orthorhombic titanium disilicide [Fddd], Mg diffusing interstitially, lattice constants ordered as a < b < c | r²SCAN | q$_{Bader}$(Mg) at the transition state 1.54 e | m_Mg at the TS 0.0 Bohr magnetons | defect relaxation volume in the saddle-point configuration 25.8 Å^3 | minimum Mg-Si distance at the transition state 2.31 Å | minimum Mg-Ti distance at the transition state 2.50 Å
single Mg adatom on suspended graphene containing a divacancy with its 4 edge atoms alternately replaced by N and O, adsorbed state, relaxed | r2SCAN+rVV10 | atoms-in-molecules (AIM) charge on Mg 1.74 e | m$_{Hirshfeld}$(Mg) 0.00 Bohr magnetons | total spin moment of the cell 0 Bohr magnetons | minimum Mg–N distance 1.93 Å | minimum Mg–O distance 1.94 Å
MgO [Fm-3m], interstitial H, charge -1, atom: Mg with 6 O at 1.97 to 2.13 Å, 3.5 Å from the defect | r²SCAN | ground-state q$_{Bader}$(Mg) 1.66 e | defect-induced change in the Bader charge on magnesium -0.01 e
additional Mg atom in organosilicate glass (SiCOH) with a 25% fraction of CH$_2$ bridging groups, q = +1, ensemble mean over amorphous models, lowest-energy site in each | r²SCAN (remark: the glass is a bond-switching model) | atoms-in-molecules (AIM) charge on Mg 1.07 e | total spin moment of the cell 1 Bohr magnetons
magnesium interstitial in amorphous SiO$_2$, q = +2, ensemble mean over amorphous models, lowest-energy site in each | r²SCAN (remark: a learned potential made the glass) | atoms-in-molecules (AIM) charge on Mg 1.78 e | total spin moment of the cell 0 Bohr magnetons
cubic gallium(III) phosphide [F$\bar{4}$3m], Mg substituting for Ga at the (111) coherent twin boundary, rotational twin, defect charge q = -1 | r2SCAN (VASP) | Bader charge of Mg at the site nearest the fault plane 1.6 e | distance from Mg on the site closest to the fault plane to its nearest P neighbor 2.465 Å | off-site shift Δr(Mg) at the site closest to the fault 0.01 Å | Bader charge of Mg far from the fault 1.6 e | d$_{min}$(Mg–P) far from the fault 2.461 Å | off-site shift Δr(Mg) at a site remote from the fault 0.01 Å
interstitial Mg impurity in carbon-doped silicon oxide (SiCOH) with 2 CH3 per 3 Si, q = +2, ensemble mean over amorphous models, lowest-energy site in each | r²SCAN (remark: the glass is a bond-switching model) | atoms-in-molecules (AIM) charge on Mg 1.78 e | total spin moment of the cell 0 Bohr magnetons
magnesium interstitial in amorphous AlN, q = 0, ensemble mean over amorphous models, lowest-energy site in each | r²SCAN (remark: a learned potential made the glass) | atoms-in-molecules (AIM) charge on Mg 1.63 e | total spin moment of the cell 0 Bohr magnetons
tetragonal tungsten silicide [I4/mmm], Mg at the Si position (MgSi) | r²SCAN | partial charge on magnesium from Bader analysis 1.58 e | local magnetic moment on Mg 0.0 Bohr magnetons | defect relaxation volume 4.8 Å^3 | minimum Mg-Si distance 2.58 Å | minimum Mg-W distance 2.66 Å
aluminium nitride, complex formed by Mg at the Al position and a N monovacancy (MgAl–VN), charge +2, atom: Mg with 3 N at 1.95 to 1.98 Å, part of the defect | r²SCAN | ground-state q$_{Bader}$(Mg) 1.58 e
an extra Mg atom in organosilicate glass (SiCOH) with one methyl group to each Si, charge +2, mean over cells | r²SCAN (remark: the glass is a bond-switching model) | Bader net charge q$_B$ of Mg at the initial site of the migration path 1.78 e | M$_{tot}$ (initial state of migration) 0 Bohr magnetons | closest-atom distance from Mg at the starting site for migration 2.02 Å | E$_{strain}$ of the glass (initial state of migration) 2.01 eV
Mg on W's site in amorphous WN, mean over sites | r²SCAN (remark: a learned potential made the glass) | atoms-in-molecules (AIM) charge on Mg 1.71 e | QTAIM atomic volume of Mg 4.9 Å^3 | Mg magnetic moment 0.0 Bohr magnetons | d$_{NN}$ of Mg 2.06 Å
cubic scandium trialuminide [Pm$\bar{3}$m], substitutional Mg on the Sc sublattice at an anti-phase boundary on (111), R = 1/2[1$\bar{1}$0] | r2SCAN (VASP) | Bader charge of Mg at the site nearest the fault plane 1.5 e | distance from Mg on the site closest to the fault plane to its nearest Al neighbor 2.851 Å | off-site shift Δr(Mg) at the site closest to the fault 0.12 Å | Bader charge of Mg far from the fault 1.6 e | d$_{min}$(Mg–Al) far from the fault 2.880 Å | off-site shift Δr(Mg) at a site remote from the fault 0.00 Å
magnesium interstitial in amorphous In$_2$O$_3$, charge state +2, averaged over cells | r²SCAN (remark: a learned potential made the glass) | Bader net charge q$_B$ of Mg at the initial site of the migration path 1.74 e | M$_{tot}$ (initial state of migration) 0 Bohr magnetons | closest-atom distance from Mg at the starting site for migration 1.96 Å | E$_{strain}$ of the glass (initial state of migration) 3.37 eV
lone magnesium atom on a free-standing one-layer 1H-WSe$_2$ membrane with one missing Se atom in the top face, adsorption from the upper side, relaxed | r2SCAN+rVV10 | atoms-in-molecules (AIM) charge on Mg 1.51 e | m$_{Hirshfeld}$(Mg) 0.12 Bohr magnetons | total spin moment of the cell 2 Bohr magnetons | minimum Mg–W distance 2.79 Å
bare (110) face of RuAl, Mg atom (in C5H5Mg; bonded to 5 C, and to 2 Ru and Al of the surface) of reacted MgCp2 (split into C5H5Mg (on Al and Ru) and C5H5 (on Ru)), adsorption density 1.00 nm⁻² | r2SCAN on r2SCAN+rVV10 geometries (remark: other products may be lower) | ground-state partial charge on Mg from Bader analysis 1.51 e | Bader charge on Mg in the core-hole state, including the charge of the hole 1.21 e | increase in the adsorbate's Bader electron population with the core hole (an overestimate of the charge transfer) 1.25